| Formula | Space group | System | Method | Remark | Result |
|---|---|---|---|---|---|
| Al<sub>3</sub>Ge<sub>2</sub>La<sub>3</sub>Ni | P-62m, no. 189 | - | MACE-MPA-0 (machine-learned potential) | - | Hill shear modulus 33.91 GPa; VRH-averaged elastic modulus E 87.14 GPa; c<sub>11</sub> 82.96 GPa; c<sub>12</sub> 50.89 GPa; c<sub>13</sub> 52.52 GPa; c<sub>33</sub> 151.9 GPa |
| Zr4Se2TeS5 | Cm | - | r²SCAN+rVV10 | - | Hill shear modulus 22.30 GPa; VRH-averaged elastic modulus E 54.38 GPa; Poisson's ratio ν<sub>H</sub> in the Hill approximation 0.220 |
| Ag<sub>2</sub>Ba<sub>2</sub>S<sub>5</sub>U | C2/m, no. 12 | - | PET-OMat-S+D3(BJ) (machine-learned potential) | - | Hill shear modulus 23.80 GPa; VRH-averaged elastic modulus E 61.78 GPa; Poisson's ratio ν<sub>H</sub> in the Hill approximation 0.298; v<sub>L</sub> (polycrystal) 3.724 km s⁻¹; polycrystalline transverse sound velocity 1.998 km s⁻¹; Debye characteristic temperature from elastic data 227.9 K |
| Ru<sub>4</sub>TiW<sub>3</sub> | I4/mmm, no. 139 | at the lattice parameters of Nb<sub>3</sub>Ru<sub>4</sub>Ti | PET-OMat-S (machine-learned potential) | - | Hill shear modulus 66.98 GPa; VRH-averaged elastic modulus E 181.8 GPa; c<sub>11</sub> 300.6 GPa; c<sub>12</sub> 127.6 GPa; c<sub>13</sub> 197.1 GPa; c<sub>33</sub> 268.1 GPa |
| Al<sub>4</sub>MoPt<sub>2</sub> | R-3m, no. 166 | at the lattice parameters of CrPt<sub>2</sub>Al<sub>4</sub> | MACE-MPA-0 (machine-learned potential) | - | Hill shear modulus 85.93 GPa; VRH-averaged elastic modulus E 223.6 GPa; c<sub>11</sub> 307.9 GPa; c<sub>12</sub> 139.8 GPa; c<sub>13</sub> 124.1 GPa; c<sub>33</sub> 297.5 GPa |
| AlInPSb | P222<sub>1</sub>, no. 17 | - | PET-MAD-S 1.6 (machine-learned potential) | - | Hill shear modulus 28.41 GPa; VRH-averaged elastic modulus E 73.22 GPa; Poisson's ratio ν<sub>H</sub> in the Hill approximation 0.288; H<sub>V</sub> (empirical estimate) 4.290 GPa; v<sub>L</sub> (polycrystal) 4.615 km s⁻¹; polycrystalline transverse sound velocity 2.516 km s⁻¹ |
| Cd3Dy | I4/mmm | - | SevenNet-l3i5 (machine-learned potential) | doubtful | Hill shear modulus 10.62 GPa; VRH-averaged elastic modulus E 29.97 GPa; Poisson's ratio ν<sub>H</sub> in the Hill approximation 0.411; v<sub>L</sub> (polycrystal) 2.813 km s⁻¹; polycrystalline transverse sound velocity 1.092 km s⁻¹; Debye characteristic temperature from elastic data 129.0 K |
| Cl<sub>6</sub>GaPd | P-1, no. 2 | - | PET-MAD-S 1.6 (machine-learned potential) | - | Hill shear modulus 23.15 GPa; VRH-averaged elastic modulus E 57.06 GPa; Poisson's ratio ν<sub>H</sub> in the Hill approximation 0.232; v<sub>L</sub> (polycrystal) 4.192 km s⁻¹; polycrystalline transverse sound velocity 2.475 km s⁻¹; Debye characteristic temperature from elastic data 294.2 K |
| Sr2Pd4ZnSi3 | P-4m2 | - | SevenNet-0 (machine-learned potential) | - | Hill shear modulus 20.96 GPa; VRH-averaged elastic modulus E 58.49 GPa; c<sub>11</sub> 122.0 GPa; c<sub>12</sub> 65.20 GPa; c<sub>13</sub> 86.06 GPa; c<sub>33</sub> 128.0 GPa |
| BiIn<sub>5</sub>Se<sub>4</sub> | Immm, no. 71 | - | PET-OMat-S (machine-learned potential) | - | Hill shear modulus 14.10 GPa; VRH-averaged elastic modulus E 38.08 GPa; Poisson's ratio ν<sub>H</sub> in the Hill approximation 0.351; v<sub>L</sub> (polycrystal) 3.032 km s⁻¹; polycrystalline transverse sound velocity 1.454 km s⁻¹; Debye characteristic temperature from elastic data 161.5 K |
| MgSeTeZn | Pmm2, no. 25 | - | PET-MAD-S 1.6 (machine-learned potential) | - | Hill shear modulus 19.99 GPa; VRH-averaged elastic modulus E 52.42 GPa; Poisson's ratio ν<sub>H</sub> in the Hill approximation 0.311; v<sub>L</sub> (polycrystal) 4.045 km s⁻¹; polycrystalline transverse sound velocity 2.119 km s⁻¹; Debye characteristic temperature from elastic data 233.4 K |
| Al<sub>3</sub>Cu<sub>5</sub> | P3m1, no. 156 | - | PET-OMat-S (machine-learned potential) | - | Hill shear modulus 38.25 GPa; VRH-averaged elastic modulus E 103.4 GPa; c<sub>11</sub> 159.0 GPa; c<sub>12</sub> 97.23 GPa; c<sub>13</sub> 81.60 GPa; c<sub>33</sub> 205.9 GPa |
| Pd3Pt3Ge8 | Pm | Pm order with 75% unlike pairs | PET-OMat-S (machine-learned potential) | - | Hill shear modulus 27.88 GPa; VRH-averaged elastic modulus E 77.27 GPa; total energy with respect to the P2/m configuration with 100% unlike-atom pairs -5.201 meV/atom; Poisson's ratio ν<sub>H</sub> in the Hill approximation 0.386; v<sub>L</sub> (polycrystal) 3.929 km s⁻¹; polycrystalline transverse sound velocity 1.696 km s⁻¹ |
| Cs<sub>2</sub>PdTe<sub>2</sub> | Immm, no. 71 | - | SevenNet-l3i5+D3(BJ) (machine-learned potential) | - | Hill shear modulus 6.87 GPa; VRH-averaged elastic modulus E 18.77 GPa; Poisson's ratio ν<sub>H</sub> in the Hill approximation 0.365; v<sub>L</sub> (polycrystal) 2.417 km s⁻¹; polycrystalline transverse sound velocity 1.114 km s⁻¹; Debye characteristic temperature from elastic data 111.5 K |
| IMgO<sub>6</sub>Tl | P312, no. 149 | - | DFT-PBEsol | - | Hill shear modulus 50.47 GPa; VRH-averaged elastic modulus E 133.1 GPa; c<sub>11</sub> 222.6 GPa; c<sub>12</sub> 99.19 GPa; c<sub>13</sub> 76.95 GPa; c<sub>33</sub> 165.6 GPa |
| BGa<sub>3</sub>InSb<sub>5</sub> | R3m, no. 160 | - | PET-MAD-S 1.6 (machine-learned potential) | - | Hill shear modulus 30.51 GPa; VRH-averaged elastic modulus E 76.58 GPa; c<sub>11</sub> 92.63 GPa; c<sub>12</sub> 29.66 GPa; c<sub>13</sub> 27.54 GPa; c<sub>33</sub> 116.2 GPa |
| TaVMn | Imma | - | SevenNet-l3i5 (machine-learned potential) | - | Hill shear modulus 44.77 GPa; VRH-averaged elastic modulus E 125.4 GPa; Poisson's ratio ν<sub>H</sub> in the Hill approximation 0.401; v<sub>L</sub> (polycrystal) 4.924 km s⁻¹; polycrystalline transverse sound velocity 2.006 km s⁻¹; Debye characteristic temperature from elastic data 278.8 K |
| AgHgPS4 | I-4 | - | PET-MAD-S 1.6+D3(BJ) (machine-learned potential) | - | Hill shear modulus 9.51 GPa; VRH-averaged elastic modulus E 26.09 GPa; c<sub>11</sub> 36.98 GPa; c<sub>12</sub> 28.79 GPa; c<sub>13</sub> 33.69 GPa; c<sub>33</sub> 50.04 GPa |
| C<sub>5</sub>MoSi<sub>4</sub> | R3m, no. 160 | - | MACE-MPA-0 (machine-learned potential) | - | Hill shear modulus 124.7 GPa; VRH-averaged elastic modulus E 309.2 GPa; c<sub>11</sub> 380.8 GPa; c<sub>12</sub> 104.3 GPa; c<sub>13</sub> 98.22 GPa; c<sub>33</sub> 422.3 GPa |
| AgFeSe<sub>4</sub>Sn | Imma, no. 74 | - | PET-OMat-S (machine-learned potential) | - | Hill shear modulus 23.50 GPa; VRH-averaged elastic modulus E 62.08 GPa; Poisson's ratio ν<sub>H</sub> in the Hill approximation 0.321; v<sub>L</sub> (polycrystal) 3.800 km s⁻¹; polycrystalline transverse sound velocity 1.952 km s⁻¹; Debye characteristic temperature from elastic data 228.8 K |
| Ru<sub>3</sub>V | Pm-3m, no. 221 | - | MACE-MPA-0 (machine-learned potential) | - | Hill shear modulus 112.5 GPa; VRH-averaged elastic modulus E 295.4 GPa; c<sub>11</sub> 361.8 GPa; c<sub>12</sub> 212.8 GPa; c<sub>44</sub> 148.4 GPa; Poisson's ratio ν<sub>H</sub> in the Hill approximation 0.312 |
| ZrCrN2 | P-6 | - | PET-OMat-S (machine-learned potential) | - | Hill shear modulus 96.64 GPa; VRH-averaged elastic modulus E 249.7 GPa; c<sub>11</sub> 335.4 GPa; c<sub>12</sub> 165.0 GPa; c<sub>13</sub> 101.6 GPa; c<sub>33</sub> 391.3 GPa |
| AlPt<sub>5</sub> | P4/mmm, no. 123 | - | EAM (force field) | - | Hill shear modulus 57.60 GPa; VRH-averaged elastic modulus E 159.5 GPa; c<sub>11</sub> 332.8 GPa; c<sub>12</sub> 183.7 GPa; c<sub>13</sub> 197.5 GPa; c<sub>33</sub> 259.5 GPa |
| CoMoRu | P2<sub>1</sub>/m, no. 11 | - | MACE-MPA-0 (machine-learned potential) | - | Hill shear modulus 103.3 GPa; VRH-averaged elastic modulus E 273.4 GPa; Poisson's ratio ν<sub>H</sub> in the Hill approximation 0.324; v<sub>L</sub> (polycrystal) 6.096 km s⁻¹; polycrystalline transverse sound velocity 3.112 km s⁻¹; Debye characteristic temperature from elastic data 438.3 K |